Computed values

amorphous InGaZnO4, O atom (neighbours Ga at 1.98 Å (which has 4 O), In at 2.10 Å (5 O), Zn at 2.14 Å (4 O), In at 2.18 Å (5 O); 2.45 Å from the defect) at interstitial H (charge -1; as H on metal; nearest metals Zn at 1.7 Å, Ga at 1.8 Å, Zn at 2.7 Å, Ga at 2.9 Å and Zn at 3.0 Å) by r²SCAN (remark: such values missed their lab check; a learned potential made the glass; usually not the lowest form at this charge) -> NQCC C_Q for ¹⁷O 3.05 MHz, asymmetry η_Q of the quadrupole coupling tensor 0.41